formula, symmetry, method, result
YAlIrO6, P-31c, r²SCAN, mean phonon frequency (Y) 161 cm-1; mean phonon frequency (Al) 400 cm-1; mean phonon frequency (Ir) 206 cm-1; mean phonon frequency (O) 470 cm-1
ZrHf₂Mg₃N₆, "C2/m, monoclinic", r²SCAN, mean phonon frequency (Mg) 286 cm-1; mean phonon frequency (Hf) 154 cm-1; mean phonon frequency (Zr) 221 cm-1; mean phonon frequency (N) 500 cm-1
AgTeF₆, "Fm3̄m, cubic", r²SCAN, mean phonon frequency 193 cm-1; Debye temperature of the mean phonon frequency 371 K; widest phonon gap 25 cm-1; zero point energy 35.9 meV/atom; isochoric specific heat at 298 K 0.517 J/(g K)
NiCaP₄O₁₂, "C2/c, monoclinic", r2SCAN+U, mean phonon frequency (Ca) 231 cm-1; mean phonon frequency (Ni) 212 cm-1; mean phonon frequency (P) 642 cm-1; mean phonon frequency (O) 531 cm-1
neodymium oxysulphide (Nd₂O₂S), "P3̄m1, trigonal", r²SCAN, mean phonon frequency (Nd) 142 cm-1; mean phonon frequency (O) 388 cm-1; mean phonon frequency (S) 229 cm-1
Al₂Se₄O₁₁, "Pc, monoclinic", r²SCAN, mean phonon frequency (Al) 403 cm-1; mean phonon frequency (Se) 260 cm-1; mean phonon frequency (O) 466 cm-1
ordered K₀.₇₅Li₀.₂₅Si, "Pnma, orthorhombic", r²SCAN, mean phonon frequency (K) 96 cm-1; mean phonon frequency (Li) 296 cm-1; mean phonon frequency (Si) 241 cm-1
HgMg₂Te₃, "Cc, monoclinic", r2SCAN+rVV10, mean phonon frequency (Mg) 228 cm-1; mean phonon frequency (Hg) 58 cm-1; mean phonon frequency (Te) 98 cm-1